Simulation summary

Within optB88-vdW//rev-vdW-DF2, the reaction Rh(hfac)(CO)2* → Rh(CO)2* + hfac* on Rh(211) precovered with 5.6 Al per nm² (1.78 nm² cell, hfac: hexafluoroacetylacetonate) (remark: the same calculation in rev-vdW-DF2 missed its lab check on clean surfaces' barriers; it binds differently on the clean surface; DFT didn't follow the whole path; the clean surface's value is doubtful) is found to have an energy of the transition state less that on the clean surface, both relative to the gas of -0.12 eV.
CH3OH(ads) → CH3(ads) + OH(ads) on Cl-covered Mo(110), initial Cl coverage 8.9 atoms nm⁻² (1.12 nm² cell) was studied in rev-vdW-DF2 (remark: this method missed its lab check on clean surfaces' barriers; the layer rearranges into a higher form than its reference, and a lower one may exist; it binds differently on the clean surface), where its energy of the transition state less that on the clean surface, both relative to the gas equals 1.22 eV.
Within r2SCAN+rVV10//rev-vdW-DF2, Al(CH3)2Cl* dissociation into Al(CH3)2* and Cl* on Al-terminated Al3Ti(110) with 8.6 preadsorbed Br atoms per nm² (1.4 nm² cell) (remark: the same calculation in rev-vdW-DF2 missed its lab check on clean surfaces' barriers; the layer has a lower arrangement that the search missed; the surface itself rearranges; counts from the reactant's rearranged layer; the top may be too high, as its layer is in a higher form than the reactant's; may include a further rebuilding of the surface; it binds differently on the clean surface; the clean surface's value is doubtful) is found to have an energy of the transition state less that on the clean surface, both relative to the gas of 2.38 eV.
the reaction H2O2* → 2 OH* on Ir(111) precovered with 2.5 Me-amd per nm² (1.61 nm² cell, Me-amd: N,N'-dimethylacetamidinate) was studied in rev-vdW-DF2 (remark: this method missed its lab check on clean surfaces' barriers; it binds differently on the clean surface; the clean surface's cell may differ in width), where its energy of the transition state less that on the clean surface, both relative to the gas equals -0.14 eV.
Within r2SCAN+rVV10//rev-vdW-DF2, the reaction (CH3)2NNH2* → N(CH3)2* + NH2* on Ru(0001) precovered with 3.1 Me-amd per nm² (1.59 nm² cell, Me-amd: N,N'-dimethylacetamidinate) (remark: the same calculation in rev-vdW-DF2 missed its lab check on clean surfaces' barriers; the barrier may be too high, as the path starts above the reactants' lowest state; the clean surface's cell may differ in width) is found to have an energy of the transition state less that on the clean surface, both relative to the gas of 2.07 eV.
the reaction Ni(iPr-dad)2* → Ni(CH3CH(CH3)NCHCHNC(CH3)CH3)(iPr-dad)* + H* on Ni/Si-terminated NiSi(111) precovered with 3.9 Cl per nm² (1.54 nm² cell, iPr-dad: 1,4-diisopropyl-1,4-diazabutadiene) was studied in RPBE//rev-vdW-DF2 (remark: the layer rearranges into a higher form than its reference, and a lower one may exist; the search may have missed a lower arrangement of the layer; it binds differently on the clean surface), where its energy of the transition state less that on the clean surface, both relative to the gas equals 0.90 eV.
Within r2SCAN+rVV10//rev-vdW-DF2, the reaction AlH3(N(CH3)3)* → AlH2(N(CH3)3)* + H* on Al/Ni-terminated NiAl(110) precovered with 3.0 (EtCp) per nm² (1.64 nm² cell) (remark: the same calculation in rev-vdW-DF2 missed its lab check on clean surfaces' barriers; the clean surface's cell may differ in width) is found to have an energy of the transition state less that on the clean surface, both relative to the gas of 1.00 eV.
the reaction SiH3N(CH3)2* → N(CH3)2* + SiH3* on Si-terminated tetragonal MoSi2(112) precovered with 3.6 (Cp) per nm² (1.65 nm² cell) was studied in rev-vdW-DF2 (remark: this method missed its lab check on clean surfaces' barriers; the layer rearranges into a higher form than its reference, and a lower one may exist; the search may have missed a lower arrangement of the layer; it binds differently on the clean surface; the clean surface's cell may differ in width), where its energy of the transition state less that on the clean surface, both relative to the gas equals 1.90 eV.
Within optB88-vdW//rev-vdW-DF2, SiH3N(CH3)2* dissociation into SiH2N(CH3)2* and H* on Si-terminated Mo3Si(110) with 16.3 preadsorbed O atoms per nm² (1.35 nm² cell) (remark: the same calculation in rev-vdW-DF2 missed its lab check on clean surfaces' barriers; the surface itself rearranges; counts from the reactant's rearranged layer; the top may be too high, as its layer is in a higher form than the reactant's; the search may have missed a lower arrangement of the layer; may include a further rebuilding of the surface; it binds differently on the clean surface) is found to have an energy of the transition state less that on the clean surface, both relative to the gas of 0.68 eV.
the reaction Ru(chd)(CO)3* → Ru(cyclo[CH2CHCHCHCHCH])(CO)3* + H* on Al-terminated RuAl(100) precovered with 16.1 H per nm² (1.61 nm² cell, chd: 1,3-cyclohexadiene) was studied in RPBE//rev-vdW-DF2 (remark: it binds differently on the clean surface), where its energy of the transition state less that on the clean surface, both relative to the gas equals 0.11 eV.
Within optB88-vdW//rev-vdW-DF2, N(CH3)2* dissociation into CH3NCH2* and H* on Si-terminated NbSi2(10-12) with 5.9 preadsorbed C atoms per nm² (1.53 nm² cell) (remark: the same calculation in rev-vdW-DF2 missed its lab check on clean surfaces' barriers; the layer has a lower arrangement that the search missed; the surface itself rearranges; counts from the reactant's rearranged layer; the top may be too high, as its layer is in a higher form than the reactant's; the search may have missed a lower arrangement of the layer; the layer is metastable; a lower path, on which other bonds change too, may exist; the barrier may be too low, as DFT didn't follow the whole path) is found to have an energy of the transition state less that on the clean surface, both relative to the gas of 0.52 eV.
decomposition of SiH3N(CH3)2* to N(CH3)2* + SiH3* on t-WSi2(112) with Si termination and a precoverage of 9.6 CO/nm² (1.24 nm² cell) was studied in RPBE//rev-vdW-DF2 (remark: the layer has a lower arrangement that the search missed; the surface itself rearranges; counts from the reactant's rearranged layer; the top may be too high, as its layer is in a higher form than the reactant's; the search may have missed a lower arrangement of the layer; may include a further rebuilding of the surface; the layer is metastable; it binds differently on the clean surface), where its energy of the transition state less that on the clean surface, both relative to the gas equals 1.51 eV.
the reaction Rh(CH2CHCH2)(CO)2* → Rh(CH2CHCH2)(CO)* + CO* on Al/Rh-terminated RhAl(110) precovered with 15.8 Al per nm² (1.01 nm² cell) was studied in optB88-vdW//rev-vdW-DF2 (remark: the same calculation in rev-vdW-DF2 missed its lab check on clean surfaces' barriers; the surface itself rearranges; it binds differently on the clean surface), where its energy of the transition state less that on the clean surface, both relative to the gas equals 0.93 eV.